1. Mg1 O2 Zn1 (space group P-4m2, #115), +2% equibiaxial strain in (001): PBEsol strain energy 2.541 meV/atom, mean in-plane stress σ∥ (positive = tensile) 1.711 GPa